Simulation summary

Compound, Space group, System, Functional, Remark, ∫(ρ↑ − ρ↓) dV over the atom's Voronoi cell [electrons]
m-hafnium oxide, -, "La-for-Hf substitution adjacent to interstitial H, charge -1, spin 1/2, about C1 symmetry, nucleus: Hf with 7 O at 2.05 to 2.26 Å, 3.46 Å from the atom with the most spin", DD-PBE0 on HSE06 geometries, this charge is never the stable one, 0.016
diamond cubic Si, Fd-3m, "vacancy of Si next to a vacancy of Si, charge -1, spin 1/2, about Cs symmetry, nucleus: Si with 3 Si at 2.34 to 2.35 Å, 5.89 Å from the atom with the most spin", r2SCAN on HSE06 geometries, the ground state is unsure; may not be the lowest state of this charge; may be spin-contaminated; not the lowest state that a search found, -0.414
beta-silicon nitride, -, "N vacancy, charge -2, spin 1/2, on the N site with 3 Si at a mean 1.74 Å, about Cs symmetry, nucleus: Si with 4 N at 1.70 to 1.75 Å, 3.23 Å from the atom with the most spin", r2SCAN on HSE06 geometries, -, 0.019
zinc-blende gallium phosphide, -, "P vacancy, charge -2, spin 1/2, about C2 symmetry, nucleus: P with 4 Ga at 2.34 to 2.39 Å, 4.49 Å from the atom with the most spin, mean of 2 alike", DD-PBE0 on HSE06 geometries, this charge is never the stable one, 0.026
tetragonal strontium titanate, -, "Mg-for-Ti substitution, charge -1, spin 1/2, about C1 symmetry, nucleus: O with 2 Ti at 1.90 to 2.06 Å and 4 Sr at 2.75 to 2.79 Å, 5.18 Å from the atom with the most spin", r2SCAN on HSE06 geometries, this charge is never the stable one; some of the distortion may be the host's own, 0.054
Si2N2O, Cmc21, "vacancy of O next to a vacancy of O, charge -1, spin 1/2, about Cs symmetry, nucleus: Si with 1 O at 1.64 Å and 3 N at 1.72 to 1.74 Å, 3.07 Å from the atom with the most spin, mean of 2 alike", DD-PBE0 on HSE06 geometries, -, 0.002
HfSiO4, I41/amd, "Ge on Hf's site, charge -1, spin 1/2, about C2v symmetry, nucleus: O with 1 Si at 1.63 Å, 1 Ge at 2.07 Å and 1 Hf at 2.23 Å, 2.07 Å from the atom with the most spin, mean of 2 alike", r2SCAN on HSE06 geometries, this charge is never the stable one, 0.082
rutile SnO2, P42/mnm, "Mg on Sn's site, charge +1, spin 3/2, about Cs symmetry, nucleus: Sn with 6 O at 2.01 to 2.16 Å, 2.16 Å from the atom with the most spin, mean of 2 alike", DD-PBE0 on HSE06 geometries, "a lower, rearranged state exists; the ground state is unsure", -0.006